| Formula | Space group | System | Functional | Remark | Result |
|---|---|---|---|---|---|
| La3Pt2NiZn3 | P-62m | - | PBEsol | - | DOS within ~0.4 eV of E_F 0.651 states/eV per atom |
| orthorhombic BiAg3Se4 | No. 31 | neutral Ag vacancy (site 1 of 2), cell size N_atoms = 32 | r2SCAN | doubtful: the cells may differ in a second way, such as a distortion that only some of them made, so their differences needn't come from the stated change | DOS within ~0.4 eV of E_F 0.588 states/eV per atom |
| orthorhombic AlZn2Ca5 | No. 69 | neutral Al-on-Zn antisite, cell size N_atoms = 32 | r2SCAN | - | DOS within ~0.4 eV of E_F 0.774 states/eV per atom |
| hexagonal Al3IrNb2 | No. 194 | - | MS-B86bl | - | DOS within ~0.4 eV of E_F 0.524 states/eV per atom |
| monoclinic Hf5ScN6 | No. 12 | - | PBEsol | - | DOS within ~0.4 eV of E_F 0.292 states/eV per atom |
| cubic GaCoFeTi | No. 216 | neutral Fe vacancy, cell size N_atoms = 32 | PBEsol | - | DOS within ~0.4 eV of E_F 0.512 states/eV per atom |
| Ba3Sr2Al5Sn | P-6m2 | - | PBEsol | - | DOS within ~0.4 eV of E_F 0.508 states/eV per atom |
| Sc4CSb2 | I4/mmm | Bi substituting for Sb, 1 in 10 | r2SCAN+SOC | - | DOS within ~0.4 eV of E_F 0.736 states/eV per atom |
| Ti6Ru7Al16 | Fm-3m | - | WC | - | DOS within ~0.4 eV of E_F 0.762 states/eV per atom |
| hexagonal SnRuMg2 | No. 194 | neutral Mg-on-Ru antisite, cell size N_atoms = 32 | HSE06 | doubtful: the average over energy may be far from the value at the Fermi level itself, and can even change the other way | DOS within ~0.4 eV of E_F 0.452 states/eV per atom |
| Hf4CN2 | I-4m2 | B substituting for N (site 1 of 2), 1 in 10 | PBEsol | - | DOS within ~0.4 eV of E_F 0.462 states/eV per atom |
| half-Heusler BiNiZr | - | Fe at the Ni position, 1 out of 8 | BEEF-vdW | - | DOS within ~0.4 eV of E_F 0.645 states/eV per atom |
| tetragonal NiMoSrP2 | No. 119 | - | PBEsol | - | DOS within ~0.4 eV of E_F 0.506 states/eV per atom |
| trigonal InB2P2As | No. 156 | Se at the As position, 1 out of 4 | optB88-vdW | - | DOS within ~0.4 eV of E_F 0.201 states/eV per atom |
| SrIr6SiAs3 | P-6m2 | neutral As vacancy, 33-atom cell | HSE06 | - | DOS within ~0.4 eV of E_F 0.304 states/eV per atom |
| rhombohedral Ga3B2P3Sb2 | No. 160 | - | optB88-vdW | - | DOS within ~0.4 eV of E_F 0.126 states/eV per atom |
| Ru4GeSi3 | P4/mmm | As substituting for Ge, 1 in 4 | r2SCAN+SOC | - | DOS within ~0.4 eV of E_F 0.192 states/eV per atom |
| tetragonal SnSc8Sb5 | No. 82 | neutral Ar interstitial, cell size N_atoms = 28 | r2SCAN | - | DOS within ~0.4 eV of E_F 0.828 states/eV per atom |
| cubic CuMoNbTi | No. 216 | - | HISS | - | DOS within ~0.4 eV of E_F 0.671 states/eV per atom |
| D0c AlPt3 | - | Ni at the Al position, 12.5% Ni doping | AM05+SOC | - | DOS within ~0.4 eV of E_F 0.803 states/eV per atom |
| Zr5Sb3 | P63/mcm | neutral Sb interstitial, 48-atom cell | r2SCAN+rVV10 | - | DOS within ~0.4 eV of E_F 0.700 states/eV per atom |
| tetragonal InAu2Pd | No. 119 | - | r2SCAN | - | DOS within ~0.4 eV of E_F 0.336 states/eV per atom |
| tetragonal SnGa2Au5La | No. 123 | Cu at the Ga position, 1 out of 8 | HSE06 | - | DOS within ~0.4 eV of E_F 0.345 states/eV per atom |
| cubic Co7Ti4Ge6 | No. 229 | - | HISS | - | DOS within ~0.4 eV of E_F 0.673 states/eV per atom |
| Mg2ZrPt3 | P-3m1 | - | HSEsol | - | DOS within ~0.4 eV of E_F 0.396 states/eV per atom |
| SnSi7C2 | Cm | neutral Si vacancy (site 2 of 7), 30-atom cell | rMS-RPBEl | - | DOS within ~0.4 eV of E_F 0.091 states/eV per atom |
| monoclinic GeSiC3 | No. 8 | neutral Ge vacancy (site 2 of 2), cell size N_atoms = 50 | HSE06 | - | DOS within ~0.4 eV of E_F 0.084 states/eV per atom |
| Ba3Fe2O5Te | P4/mmm | - | rMS-RPBEl | not the ground state | DOS within ~0.4 eV of E_F 0.322 states/eV per atom; electron spin polarization in an energy window around E_F -42.78 %; maximum local spin moment 3.837 μB |
| trigonal ordered HfS0.6SeTe0.4 | No. 156 | Br at the Se position (site 2 of 5), 1 out of 15 | HSE03 | - | DOS within ~0.4 eV of E_F 0.194 states/eV per atom |
| rhombohedral Ga4IrRu2Sr | No. 166 | Mn at the Ir position, 1 out of 4 | PBEsol | - | DOS within ~0.4 eV of E_F 0.556 states/eV per atom; electron spin polarization in an energy window around E_F -7.87 %; maximum local spin moment 3.092 μB |
| orthorhombic Ir2SrB2 | No. 70 | Al at the B position, 1 out of 12 | v2-sregTM | - | DOS within ~0.4 eV of E_F 0.199 states/eV per atom |
| cubic SnNbTi2 | No. 225 | - | r2SCAN-L | - | DOS within ~0.4 eV of E_F 0.778 states/eV per atom |